Simulation summary

Crystal & Case & Functional & Remark & Result \\
\hline
transition state of the gas-phase reaction MoH2Cp2 + cyclo[OSiH2OSiH2] → MoH(OSiH2OSiH3)Cp2 & singlet path; second reactant: a molecular model of a siloxane ring of two Si; surface modeled: silica & ωB97X-D3(BJ) & - & magnitude of the imaginary wavenumber 316 1/cm; Mo···Si separation in the additional bonding contact between the reactants 3.50 Å; Mayer bond order (MBO) of the additional Mo–Si bond linking the reactants 0.14; Hirshfeld charge of the first reactant fragment 0.54 e \\
wurtzite CoO(0001) with 5.7 bridging OH per nm² (a model of cobalt's native oxide) & reaction [C2H3O2]* + Ru(EtCp)2 → EtCp* + [C2H3O2]Ru(EtCp)* (Ru(EtCp)2 = bis(ethylcyclopentadienyl)ruthenium) at a full inhibitor layer of acetic acid (bound by AcOH + OH* → C2H3O2* + H2O; 5.7 per nm²), 1.40 nm² cell, gas at 10 Pa & transition-state theory on optB88-vdW//r2SCAN+rVV10 & not checked against measurements; from a constrained structure, not a true saddle; the final products' energy is unknown; this method nearly closes the oxide's gap; with estimated vibrations & common logarithm of the net per-site reaction rate in s⁻¹ at 150 °C, competition from other reactions ignored -42.8; common logarithm of the net per-site reaction rate in s⁻¹ at 250 °C, competition from other reactions ignored -34.9; common logarithm of the net per-site reaction rate in s⁻¹ at 350 °C, competition from other reactions ignored -29.5 \\
unsaturated Ge bond with Ge_2Si back-bonds near the SiO2/Si0.25Ge0.75(001) interface, Si0.25Ge0.75 being strain-free & 0.5 Å into the Si0.25Ge0.75 from interface 2, total charge 0, reaction: Ge• + H2 → Ge-H + H & r2SCAN + harmonic transition-state theory & one path at one site in one model; the released atom ends up bonded, not free; more than one step, with one saddle converged; only H's modes are counted; no tunnelling; the same calculation in HSE06 missed its lab check & forward kinetic isotope effect, kH/kD, at 125 °C 4.0; forward kinetic isotope effect, kH/kD, at 400 °C 2.7 \\
the gas-phase dissociative electron attachment e⁻ + GeF4(NCMe) → GeF3(NCMe)⁻ (as loosely held pieces) + F & NCMe: acetonitrile & r2SCAN-D4//ωB97X-D3(BJ) & not checked against measurements & thermodynamic threshold energy at 0 K 1.24 eV \\
clean W(110) surface & reaction [C5H14NSi]* + Hf(OtBu)4 → OtBu* + [C5H14NSi]Hf(OtBu)3* (Hf(OtBu)4 = tetrakis(tert-butoxo)hafnium) at a full inhibitor layer of (dimethylamino)trimethylsilane (bound by SiMe3(NMe2) → SiC5H14N* + ½ H2; 2.0 per nm²), 10 Pa gas pressure, 1.48 nm² cell & transition-state theory on r2SCAN+rVV10 & not checked against measurements; from a constrained structure, not a true saddle; with estimated vibrations & log10 of the prefactor of the reaction from the adsorbed state in s⁻¹ at 250 °C 9.7; log10 of the first-order rate constant for reaction of the adsorbed species, in s⁻¹, at 250 °C -17.4 \\
gas-phase reaction In(SiH3)Cl2 → In(SiH3)Cl + Cl & - & a collision-limit estimate on CCSD(T)//PBE0-D3(BJ) & not checked against measurements & log10 of the upper-bound first-order rate constant (s⁻¹) in the high-pressure limit at 200 °C -23.8; log10 of the upper-bound first-order rate constant (s⁻¹) in the high-pressure limit at 300 °C -16.6; log10 of the upper-bound first-order rate constant (s⁻¹) in the high-pressure limit at 400 °C -11.5 \\
the gas-phase reaction BH2(NHtBu) → BH2 + NHtBu & - & PBE0-D3(BJ) & - & R(B-N_LG) in the reactant, LG = leaving group 1.384 Å; total Wiberg-Mayer bond order to the leaving ligand 1.50; relaxed force constant of the cleaved bond, before cleavage 688 N/m; q_Bader(leaving ligand) in the reactant -0.70 e; vertical electronic dissociation energy (unrelaxed fragments) 593 kJ mol⁻¹ \\
S substituting for Si at the coincidence interface of tetragonal MoSi2(110) with Ru(0001) & 1.24 nm² of interface per solute atom, supercell with 7:19 surface cells, rotation angle 4.2°, in-plane strains in Ru of 1.6% and 1.3% & r2SCAN & not checked against measurements; an idealized interface, with no sites tried inside the Ru & lowest segregation energy, referenced to a substitutional site in bulk MoSi2 (negative values favour segregation) -1.36 eV \\